First-principles data

Q: What does DFT (r2SCAN) give for Si substituting for Sc at the coincidence interface of Al3Sc(111) with Si-terminated 3C-SiC(111) (one impurity atom per 1.16 nm², near-coincidence match of 4:13 surface cells, in-plane rotation 13.9°, misfit accommodated by straining SiC 4.1% and 4.1%) (remark: not checked against measurements; an idealized interface, with no sites tried inside the SiC; the conductor would break within itself first)?
A: The free-surface segregation energy from a substitutional site in bulk Al3Sc (negative if bound) (solute on the Al3Sc fracture surface) is -1.04 eV.

Task: estimate the DFT (r2SCAN) result for W_Al substitutional defect at the coincidence-site interface of Al<sub>3</sub>Sc(111) and N-terminated WC-structured TaN(0001) (one impurity atom per 0.87 nm², near-coincidence match of 1:4 surface cells, in-plane rotation 0°, misfit accommodated by straining TaN -1.6% and -1.6%) (remark: not checked against measurements; an idealized interface, with no sites tried inside the TaN; a lower, rearranged form isn't counted; the conductor would break within itself first; the fracture surfaces are metastable).
Answer: free-surface segregation energy from a substitutional site in bulk Al3Sc (negative if bound) (solute on the Al3Sc fracture surface) 0.10 eV